Calculated properties

The (101) surface of sodium gallium telluride NaGaTe2 (No. 140) (slab thickness = 15.5 Å) was studied in LDA, where its electron affinity χ equals 4.5 eV. Within r2SCAN+D4, a sheet of AgNO2 (Imm2) (3 layers) is found to have an electron affinity χ of 5.4 eV. The (11-20) surface of rhombohedral lanthanum oxyfluoride (No. 166) (slab thickness = 6.0 Å) was studied in PBEsol, where its electron affinity χ equals 1.2 eV. The (11-20) surface of ordered LiTa0.5Nb0.5O3 (No. 148) (slab thickness = 5.2 Å) was studied in WC, where its electron affinity χ equals 3.1 eV. A film with its surfaces parallel to the (11-20) planes of potassium yttrium tetrafluoride (film thickness ~8 Å, plane indexed on the ordered lattice) was studied in PBE, where its electron affinity χ equals 1.2 eV. Within r2SCAN, neutral antisite Te on the As sublattice (Te_{As}) in a sheet of arsenic telluride (cell size N_atoms = 30) (remark: doubtful) is found to have an electron affinity χ of 4.0 eV. Within PBE0@PBE, the (110) surface of hafnium tin sulfide HfSnS4 (No. 88) (slab thickness = 8.8 Å) is found to have an electron affinity χ of 4.5 eV. The (11-20) surface of scandium indium oxide ScInO3 (No. 161) (slab thickness = 5.4 Å) was studied in HSE03, where its electron affinity χ equals 4.1 eV. Within r2SCAN, the (110) surface of ordered Ge0.5Si0.5O2 (No. 20) (slab thickness = 10.0 Å) is found to have an electron affinity χ of 4.0 eV. Within HSE06@PBE, the (100) surface of barium zirconium sulfide Ba2ZrS4 (No. 139) (slab thickness = 12.3 Å) is found to have an electron affinity χ of 3.2 eV. A 2D form of ScSbSeTe2 (No. 8) (2-layer) was studied in PBE+D3(BJ), where its electron affinity χ equals 4.6 eV. Within PBE, the (100) surface of yttrium niobate (No. 4) (slab thickness = 5.1 Å) is found to have an electron affinity χ of 4.1 eV.